| crystal | space group | theory | result |
|---|---|---|---|
| BaMgIn3 | I-4m2, No. 119 | r2SCAN+rVV10 | width of the photon-energy interval showing hyperbolic behaviour 0.00 eV; chroma C* 3; L* 79; color coordinate a* 2; colour coordinate b* -3; plasma energy (minimum over polarisation directions) 2.85 eV |
| CaPtSi | Pnma | r2SCAN+rVV10 | width of the photon-energy interval showing hyperbolic behaviour 0.00 eV; chroma C* 17; L* 76; color coordinate a* 1; colour coordinate b* 17; plasma energy (minimum over polarisation directions) 3.51 eV |
| Zr2NbTc3 | P-3m1 | r2SCAN+rVV10 | width of the photon-energy interval showing hyperbolic behaviour 0.00 eV; chroma C* 4; L* 79; color coordinate a* -1; colour coordinate b* -4; plasma energy (minimum over polarisation directions) 6.31 eV |
| MgNiIn2 | Cmcm, No. 63 | r²SCAN | width of the photon-energy interval showing hyperbolic behaviour 0.00 eV; chroma C* 8; L* 80; color coordinate a* -1; colour coordinate b* -8; plasma energy (minimum over polarisation directions) 4.46 eV |
| CsCl-type LiAu | Pm-3m | r²SCAN | width of the photon-energy interval showing hyperbolic behaviour 0.00 eV; chroma C* 6; L* 93; color coordinate a* -3; colour coordinate b* 5; plasma energy (minimum over polarisation directions) 7.68 eV |
| ordered Na0.5Li2.5Sn2 | R3m, No. 160 | r²SCAN | width of the photon-energy interval showing hyperbolic behaviour 0.00 eV; chroma C* 6; L* 71; color coordinate a* 0.00; colour coordinate b* -6; plasma energy (minimum over polarisation directions) 2.46 eV |
| YBiTe | P4/nmm, No. 129 | r²SCAN | width of the photon-energy interval showing hyperbolic behaviour 1.40 eV; chroma C* 9; L* 65; color coordinate a* 3; colour coordinate b* -9; plasma energy (minimum over polarisation directions) 0.98 eV |
| Zr2S3 | C2/m, No. 12 | r²SCAN | width of the photon-energy interval showing hyperbolic behaviour 0.12 eV; chroma C* 22; L* 60; color coordinate a* 16; colour coordinate b* 16; plasma energy (minimum over polarisation directions) 3.14 eV |
| RbAu5 | P6/mmm | r²SCAN | width of the photon-energy interval showing hyperbolic behaviour 0.31 eV; chroma C* 7; L* 78; color coordinate a* -5; colour coordinate b* 5; plasma energy (minimum over polarisation directions) 4.60 eV |
| Mg2AgZn3 | P63/mmc, No. 194 | r²SCAN | width of the photon-energy interval showing hyperbolic behaviour 0.00 eV; chroma C* 1; L* 90; color coordinate a* 1; colour coordinate b* 0.00; plasma energy (minimum over polarisation directions) 5.98 eV |
| HfTaB4 | P6/mmm, No. 191 | r2SCAN+rVV10 | width of the photon-energy interval showing hyperbolic behaviour 0.00 eV; chroma C* 11; L* 80; color coordinate a* -1; colour coordinate b* 11; plasma energy (minimum over polarisation directions) 7.12 eV |
| RaZn2 | P6/mmm, No. 191 | r²SCAN | width of the photon-energy interval showing hyperbolic behaviour 0.00 eV; chroma C* 13; L* 84; color coordinate a* -2; colour coordinate b* 13; plasma energy (minimum over polarisation directions) 4.51 eV |
| NaInTa2S4 | R-3m, No. 166 | r2SCAN+rVV10 | width of the photon-energy interval showing hyperbolic behaviour 0.06 eV; chroma C* 6; L* 62; color coordinate a* 3; colour coordinate b* -5; plasma energy (minimum over polarisation directions) 0.37 eV |
| BaPb | Cmcm | r2SCAN+rVV10 | width of the photon-energy interval showing hyperbolic behaviour 0.03 eV; chroma C* 6; L* 74; color coordinate a* -1; colour coordinate b* -6; plasma energy (minimum over polarisation directions) 1.07 eV |
| HgCd2 | I4/mmm | r2SCAN+rVV10 | width of the photon-energy interval showing hyperbolic behaviour 0.00 eV; chroma C* 4; L* 91; color coordinate a* -2; colour coordinate b* -4; plasma energy (minimum over polarisation directions) 7.81 eV |
| LiCu2Sn | P63/mmc, No. 194 | r²SCAN | width of the photon-energy interval showing hyperbolic behaviour 0.00 eV; chroma C* 12; L* 66; color coordinate a* 6; colour coordinate b* -10; plasma energy (minimum over polarisation directions) 6.00 eV |
| Ba2Ag2I | R-3m | r2SCAN+rVV10 | width of the photon-energy interval showing hyperbolic behaviour 0.00 eV; chroma C* 14; L* 72; color coordinate a* 0.00; colour coordinate b* 14; plasma energy (minimum over polarisation directions) 2.27 eV |
| CaAuCd | Pnma, No. 62 | r²SCAN | width of the photon-energy interval showing hyperbolic behaviour 0.00 eV; chroma C* 5; L* 83; color coordinate a* -4; colour coordinate b* -1; plasma energy (minimum over polarisation directions) 4.20 eV |
| LiPdSb | F-43m, No. 216 | r²SCAN | width of the photon-energy interval showing hyperbolic behaviour 0.00 eV; chroma C* 32; L* 92; color coordinate a* -6; colour coordinate b* 32; plasma energy (minimum over polarisation directions) 7.23 eV |
| BaMg2Cd4 | I4/mmm | r2SCAN+rVV10 | width of the photon-energy interval showing hyperbolic behaviour 0.00 eV; chroma C* 2; L* 88; color coordinate a* -1; colour coordinate b* 2; plasma energy (minimum over polarisation directions) 4.45 eV |
| In2SbTe | R-3m, No. 166 | r²SCAN | width of the photon-energy interval showing hyperbolic behaviour 0.00 eV; chroma C* 7; L* 84; color coordinate a* -6; colour coordinate b* 3; plasma energy (minimum over polarisation directions) 5.31 eV |
| SrZn2Al2 | I4/mmm, No. 139 | r2SCAN+rVV10 | width of the photon-energy interval showing hyperbolic behaviour 0.00 eV; chroma C* 2; L* 80; color coordinate a* -2; colour coordinate b* -1; plasma energy (minimum over polarisation directions) 5.64 eV |
| YMgAg | P-62m | r²SCAN | width of the photon-energy interval showing hyperbolic behaviour 0.00 eV; chroma C* 7; L* 85; color coordinate a* 1; colour coordinate b* 7; plasma energy (minimum over polarisation directions) 3.27 eV |
| Hf4C3F2 | P-3m1, No. 164 | r2SCAN+rVV10 | width of the photon-energy interval showing hyperbolic behaviour 0.57 eV; chroma C* 19; L* 62; color coordinate a* 8; colour coordinate b* 18; plasma energy (minimum over polarisation directions) 0.27 eV |
| ordered Cs0.5Rb0.5Sn2 | F-43m, No. 216 | r²SCAN | width of the photon-energy interval showing hyperbolic behaviour 0.00 eV; chroma C* 8; L* 91; color coordinate a* 2; colour coordinate b* 8; plasma energy (minimum over polarisation directions) 6.23 eV |
| PdSn2 | Fm-3m | r²SCAN | width of the photon-energy interval showing hyperbolic behaviour 0.00 eV; chroma C* 5; L* 86; color coordinate a* -3; colour coordinate b* 3; plasma energy (minimum over polarisation directions) 6.67 eV |
| LuMgPd | P-62m | r²SCAN | width of the photon-energy interval showing hyperbolic behaviour 0.00 eV; chroma C* 7; L* 83; color coordinate a* -2; colour coordinate b* 6; plasma energy (minimum over polarisation directions) 3.03 eV |
| AlB2-type niobium diboride | - | r²SCAN | width of the photon-energy interval showing hyperbolic behaviour 0.00 eV; L* 88; plasma energy (minimum over polarisation directions) 8.53 eV |
| Sc2Ir6C | Fm-3m | r²SCAN | width of the photon-energy interval showing hyperbolic behaviour 0.00 eV; chroma C* 4; L* 78; color coordinate a* -1; colour coordinate b* -4; plasma energy (minimum over polarisation directions) 4.92 eV |
| RbRh2As2 | I4/mmm, No. 139 | r2SCAN+rVV10 | width of the photon-energy interval showing hyperbolic behaviour 0.07 eV; chroma C* 5; L* 69; color coordinate a* -4; colour coordinate b* -3; plasma energy (minimum over polarisation directions) 1.50 eV |
| CdI2-type titanium(IV) telluride | - | r2SCAN+D4 | width of the photon-energy interval showing hyperbolic behaviour 0.00 eV; chroma C* 4; L* 65; color coordinate a* -1; colour coordinate b* -4; plasma energy (minimum over polarisation directions) 1.68 eV |
| Ca2Pd2Ga | C2/c | r²SCAN | width of the photon-energy interval showing hyperbolic behaviour 0.00 eV; chroma C* 9; L* 83; color coordinate a* -3; colour coordinate b* 9; plasma energy (minimum over polarisation directions) 2.25 eV |